DFT results

According to SevenNet-0 (machine-learned potential), gold(111) [Fm-3m] (film thickness 14.2 Å) has a γ<sub>surf</sub> of 0.71 J/m². When Au (Fm-3m) is measured, the mean surface energy is 1.35 J/m² (solid-vapor).

According to PET-OMat-S+D3(BJ) (machine-learned potential), ε-GaTe [P-6m2] has a ΔH<sub>f</sub> of -0.31 eV/atom. In experiments on GaTe (C2/m), the formation enthalpy is -78.8 kJ/mol (298 K, calorimetry).